DFT results

At the a collision-limit estimate on CCSD(T)//PBE0-D3(BJ) level, the gas-phase reaction Co(CF3)(CO)4 → Co(CO)4 + CF3 (remark: not checked against measurements; a large T1 diagnostic) shows a maximum possible log10 k∞ at 200 °C, k∞ in s⁻¹ of -5.0, a maximum possible log10 k∞ at 300 °C, k∞ in s⁻¹ of -0.6 and a maximum possible log10 k∞ at 400 °C, k∞ in s⁻¹ of 2.5.